{"formula": "GaBN2", "sg": "P-62m, no. 189", "case": "at 0.5 gigapascals", "xc": "r2SCAN+rVV10", "hole mass (harmonic mean over directions) [m_e]": 1.178}
{"formula": "GaAl4Sb5", "sg": "Imm2", "case": "+1% uniaxial strain along [010]", "xc": "DFT (PBEsol)", "hole mass (harmonic mean over directions) [m_e]": 0.143, "energy relative to the unstrained cell [meV/atom]": 0.680, "uniaxial stress, positive in tension [GPa]": 0.760}
{"formula": "Ag5PS4Cl2", "sg": "Amm2, no. 38", "case": "ε_biax = -0.8% in the (010) plane", "xc": "DFT (PBE)", "remark": "doubtful", "hole mass (harmonic mean over directions) [m_e]": 1.454}
{"formula": "Mg4As2O9", "sg": "P-3, no. 147", "case": "at 4 gigapascals", "xc": "DFT (PBE)", "remark": "doubtful", "hole mass (harmonic mean over directions) [m_e]": 2.368}
{"formula": "Mg5ZnO6", "sg": "Cm, no. 8", "xc": "DFT (r2SCAN)", "hole mass (harmonic mean over directions) [m_e]": 2.548}
{"formula": "TiGeSi2N4O2", "sg": "P1, no. 1", "xc": "DFT (PBEsol)", "remark": "doubtful", "hole mass (harmonic mean over directions) [m_e]": 3.129}
{"formula": "Sr2HfTiO6", "sg": "Pmm2", "case": "-1.5% biaxial strain in the (010) plane", "xc": "DFT (PBE)", "hole mass (harmonic mean over directions) [m_e]": 1.321}
{"formula": "Pb2HfTiO6", "sg": "R3m, no. 160", "xc": "DFT (PBEsol)", "hole mass (harmonic mean over directions) [m_e]": 0.589}